Calculated properties

According to DFT-HSE06, Al₂PSb (space group #26) (-1.2% [001] uniaxial strain) has a theoretical energy band gap of 1.46 eV.